Calculations on Cu_Ti in Ti(0001) (site depth 4.5 Å) with rev-vdW-DF2 (remark: this method missed its lab check on pure metals; magnetic, but relaxed without spin) yield a substitutional energy of Cu at the Ti site (μ_Cu and μ_Ti from the pure solids) of 0.02 eV.
With RPBE on r²SCAN geometries, we obtain for Si on Ni's site in amorphous Ni50Zr50 (mean over sites) (remark: not checked against measurements; a learned potential made the glass; only 2 sites gave a value) an E_f of the substitutional defect relative to bulk Si and bulk Ni of -0.63 eV.
Calculations on Re-for-Zr substitution in amorphous Zr₄₁Si₁₁N₄₈ (site-averaged) with PBEsol on r²SCAN geometries (remark: not checked against measurements; a learned potential made the glass) yield an E_f of the substitutional defect relative to bulk Re and bulk Zr of 3.83 eV.
With RPBE on rescaled rev-vdW-DF2 geometries, we obtain for one Nb atom filling a single Si vacancy in the uppermost plane of the Ni/Si-terminated NiSi (010) facet (lattice constants ordered b < a < c) (remark: the same calculation in rev-vdW-DF2 missed its lab check on pure metals) a substitutional energy of Nb at the Si site (μ_Nb and μ_Si from the pure solids) of 1.14 eV and a segregation energy ΔE_seg referenced to a like site 5.0 Å beneath the surface (negative values favour this site) of -0.71 eV.